compound & case & method & imag. freq. (abs. value) [1/cm] & Hirshfeld charge of the first reactant fragment [e] \\
\hline
the transition state of the gas-phase protolysis Ti(OH)Cl3 + H2O → Ti(OH)2Cl2 + HCl & singlet path & ωB97X-D3(BJ) & 802 & -0.06 \\